Task: estimate the r2SCAN+rVV10 result for SrAg2PuCl8 (space group P-1, triclinic).
Answer: mean atomic volume 27.3 A^3/atom

Q: What does DFT (r2SCAN) give for NaLiNH (space group Pnma, orthorhombic)?
A: The mean atomic volume is 11.3 A^3/atom.